Crystal; Space group; Case; Functional; Vacuum work function [eV]
Y5Ni2; C2/c; (11-1) surface, no spin; DFT-r2SCAN; 3.0
CoNi2Si3V3(2 0 -1) surface; P21/c; -; DFT-r2SCAN; 4.6
Co2Be; I4/mcm; (310) surface; DFT-PBEsol; 4.8
NiAs-type RhBi; P63/mmc; (10-11) surface; DFT-r2SCAN; 4.2
Co3Sc2Si(10-11) surface; P63/mmc; non-spin-polarized; DFT-PBEsol; 3.4
AlFe3Ti2(11-22) surface; P63/mmc; -; DFT-r2SCAN; 4.1
MnCu2; P4/nmm; (111) surface; DFT-r2SCAN; 4.3
C4TaTc4Zr3(0 1 0) surface; Pma2; -; DFT-r2SCAN; 4.1
IrSiTa2(1 2 0) surface; P42/n; -; DFT-r2SCAN; 4.5
TaMnAl; Imma; (211) surface; DFT-r2SCAN; 4.2
Y2Rh3AuZn2; P4/mmm; (112) surface; r²SCAN+rVV10; 3.3
CuGaMn2(3 3 1) surface; Fm-3m; -; DFT-r2SCAN; 4.3
AlFe3Nb2(11-20) surface; P63/mmc; -; DFT-r2SCAN; 4.2
MgAu; I41/amd; (116) surface; DFT-r2SCAN; 4.0
Fe5PbY12(1 0 0) surface; Immm; -; DFT (LDA); 3.0
Ti2CuBe3; P63/mmc; (10-10) surface; DFT-r2SCAN; 3.6